Calculated properties

r2SCAN+rVV10 run on Ba2LaSe3 (P-3m1, trigonal) finished: Ba 5d partial density of states at the Fermi level per eV per Ba atom = 0.29, La 5d partial density of states at the Fermi level per eV per La atom = 0.92, La 4f partial density of states at the Fermi level per eV per La atom = 0.15, Se 4p partial density of states at the Fermi level per eV per Se atom = 0.038
r2SCAN run on TiCuP (Pnma, orthorhombic) finished: DOS at the Fermi level = 0.22 per eV per atom